DFT results

Calculations on orthorhombic FrAgS (Cmcm, #63) with r2SCAN+rVV10 shifted to the HSE06 gap yield a direct optical absorption onset E_onset at 1 μm⁻¹ of 3.49 eV, a theoretical offset of the absorption onset above the band gap of 0.76 eV, a direct optical absorption onset E_onset at 10 μm⁻¹ of 3.90 eV, an absorption coefficient at 589 nm from direct transitions of 0.00 per μm and an ideal solar cell efficiency η (thickness L = 0.5 μm, direct absorption) of 1.3 %.